First-principles data

We ran DFT (LDA) on the (1 1 0) facet of K3BP2 (C2/c) (18.5 Å film) and found that its electron affinity (EA) is 1.76 eV.
We ran vdW-DF-cx on the (0001) facet of Ni3Ge2 (R-3m) (18.3 Å film) (remark: doubtful: it includes the strain energy of another functional's geometry) and found that its specific surface energy is 1.70 J m-2.
We ran MACE-MPA-0 (machine-learned potential) on a neutral K vacancy (VK) in ScKSeTe (R3m) (28-atom cell, from the pure elements) and found that its ΔEf is 1.65 eV.
When SnAgScS3 (Cmcm) is calculated with DFT-r2SCAN, the conduction-band effective mass is 0.41 m_e.